At the hybrid DFT (HSE06) level, a two-dimensional crystal of SiTe (P-3m1) (4 layers) shows a density of electronic states g(E) within roughly 0.2 eV on either side of the Fermi level of 0.082 states/eV per atom.
At the HISS level, Ti4Ru5Ge (P4/mmm) (remark: doubtful) shows a density of electronic states g(E) within roughly 0.2 eV on either side of the Fermi level of 0.106 states/eV per atom.
At the HISS level, the (110) surface plane of Ni3In4 (C2/m) (3.9 Å film) (remark: doubtful) shows a density of electronic states g(E) within roughly 0.2 eV on either side of the Fermi level of 0.391 states/eV per atom.
At the BEEF-vdW level, Sc3Pd7 (C2/m) shows a density of electronic states g(E) within roughly 0.2 eV on either side of the Fermi level of 0.338 states/eV per atom.
According to rMS-RPBEl, the (100) surface of CaMg5Ag2 (Immm) (9.0 Å film) has a density of electronic states g(E) within roughly 0.2 eV on either side of the Fermi level of 0.617 states/eV per atom.
At the r²SCAN+SOC level, the (110) surface plane of ZrAu2Ga (Fm-3m) (4.6 Å film) shows a density of electronic states g(E) within roughly 0.2 eV on either side of the Fermi level of 0.730 states/eV per atom.
According to rVV10, CuBi (Pmma) has a density of electronic states g(E) within roughly 0.2 eV on either side of the Fermi level of 0.363 states/eV per atom.
At the SG4 level, the (100) surface plane of Sr5Zn2 (C2/c) (9.1 Å film) shows a density of electronic states g(E) within roughly 0.2 eV on either side of the Fermi level of 1.283 states/eV per atom.
According to MS-B86bl, the (110) surface plane of CrIrGa2 (Fm-3m) (10.7 Å film) has a density of electronic states g(E) within roughly 0.2 eV on either side of the Fermi level of 0.369 states/eV per atom, a spin polarization around the Fermi energy of 3.86 % and a maximum local spin moment of 3.506 Bohr magnetons.
According to hybrid DFT (HSE06), RhCoZnSn (F-43m) has a density of electronic states g(E) within roughly 0.2 eV on either side of the Fermi level of 0.316 states/eV per atom, a spin polarization around the Fermi energy of -7.40 % and a maximum local spin moment of 1.715 Bohr magnetons.
According to vdW-DF-cx, a two-dimensional crystal of ScHfTe4 (P2/m) (2 layers) has a density of electronic states g(E) within roughly 0.2 eV on either side of the Fermi level of 0.413 states/eV per atom.
At the BEEF-vdW level, Fe2Co5Ni2Si (P4/mmm) shows a density of electronic states g(E) within roughly 0.2 eV on either side of the Fermi level of 1.054 states/eV per atom, a spin polarization around the Fermi energy of -59.53 % and a maximum local spin moment of 2.515 Bohr magnetons.
According to GAM, the (001) surface of Co4Ni (Immm) (6.1 Å film) has a density of electronic states g(E) within roughly 0.2 eV on either side of the Fermi level of 1.203 states/eV per atom, a spin polarization around the Fermi energy of -79.24 % and a maximum local spin moment of 1.900 Bohr magnetons.
According to vdW-DF2, the (100) surface plane of MnFe2Pt8 (C2/m) (13.3 Å film) has a density of electronic states g(E) within roughly 0.2 eV on either side of the Fermi level of 1.051 states/eV per atom, a spin polarization around the Fermi energy of -14.00 % and a maximum local spin moment of 3.623 Bohr magnetons.
At the DFT (r2SCAN) level, a (11-20) thin film of Hf4InC2Sb (about 8 Å thick (on the ordered crystal's own axes), with P for the outermost Sb) shows a density of electronic states g(E) within roughly 0.2 eV on either side of the Fermi level of 0.461 states/eV per atom.
According to DFT (PBEsol), a (11-20) thin film of SrAu2AgAl2 (about 9 Å thick, with Mg for the outermost Ag) (remark: doubtful) has a density of electronic states g(E) within roughly 0.2 eV on either side of the Fermi level of 0.417 states/eV per atom.
According to HSEsol, the (010) surface of CrZrTaC3 (Imm2) (6.7 Å film) has a density of electronic states g(E) within roughly 0.2 eV on either side of the Fermi level of 0.204 states/eV per atom, a spin polarization around the Fermi energy of 29.72 % and a maximum local spin moment of 2.583 Bohr magnetons.
According to HISS, ZrRhCuSi2 (I-4m2) has a density of electronic states g(E) within roughly 0.2 eV on either side of the Fermi level of 0.332 states/eV per atom.
At the DFT (r2SCAN) level, a (101) thin film of Ru2PtAl3 (about 11 Å thick ({310} on the underlying cubic axes), with Si for the outermost Al) shows a density of electronic states g(E) within roughly 0.2 eV on either side of the Fermi level of 0.461 states/eV per atom.
According to DFT (r2SCAN), the (100) surface plane of Co2AgCu (I4/mmm) (8.9 Å film) (remark: doubtful) has a density of electronic states g(E) within roughly 0.2 eV on either side of the Fermi level of 0.468 states/eV per atom and a spin polarization around the Fermi energy of -61.28 %.
According to hybrid DFT (HSE06), the (10-10) surface of Rh2NiIn3 (P-3m1) (3.9 Å film) (remark: doubtful) has a density of electronic states g(E) within roughly 0.2 eV on either side of the Fermi level of 0.276 states/eV per atom.
At the hybrid DFT (HSE06) level, the (010) surface plane of Fe2Pt3 (Fdd2) (6.5 Å film) shows a density of electronic states g(E) within roughly 0.2 eV on either side of the Fermi level of 0.454 states/eV per atom, a spin polarization around the Fermi energy of -32.59 % and a maximum local spin moment of 3.568 Bohr magnetons.
According to DFT-LDA, a two-dimensional crystal of ordered ZrSe0.75Te1.25 (Pm) (1 layer) has a density of electronic states g(E) within roughly 0.2 eV on either side of the Fermi level of 0.238 states/eV per atom.
At the GAM level, the (100) surface plane of Zr2Sn (I4/mmm) (9.3 Å film) shows a density of electronic states g(E) within roughly 0.2 eV on either side of the Fermi level of 1.347 states/eV per atom.
According to DFT-LDA, Ta2Al (I4/mcm) has a density of electronic states g(E) within roughly 0.2 eV on either side of the Fermi level of 0.585 states/eV per atom.
According to DFT (r2SCAN), the (010) surface plane of MgHf5N6 (C2/m) (9.5 Å film) has a density of electronic states g(E) within roughly 0.2 eV on either side of the Fermi level of 0.393 states/eV per atom.
According to hybrid DFT (HSE06), the (10-10) surface of Zr6SnBi2 (P-62m) (6.7 Å film) has a density of electronic states g(E) within roughly 0.2 eV on either side of the Fermi level of 0.701 states/eV per atom.
According to DFT (PBEsol), the (0001) surface plane of CuZnAs (P-3m1) (21.6 Å film) has a density of electronic states g(E) within roughly 0.2 eV on either side of the Fermi level of 0.401 states/eV per atom.
According to DFT (r2SCAN), the (11-20) surface of LaYPS (R3m) (4.0 Å film) (remark: doubtful) has a density of electronic states g(E) within roughly 0.2 eV on either side of the Fermi level of 0.653 states/eV per atom.
At the MVS level, InCrO2 (R-3m) (remark: doubtful) shows a density of electronic states g(E) within roughly 0.2 eV on either side of the Fermi level of 0.002 states/eV per atom.
According to HISS, a (101) thin film of NiCuIn4 (about 7 Å thick ({111} on the underlying cubic axes), with Al for the outermost In) has a density of electronic states g(E) within roughly 0.2 eV on either side of the Fermi level of 0.223 states/eV per atom.
At the vdW-DF3-opt2 level, ordered Ta1.5Nb1.5Pt (R32) shows a density of electronic states g(E) within roughly 0.2 eV on either side of the Fermi level of 1.184 states/eV per atom.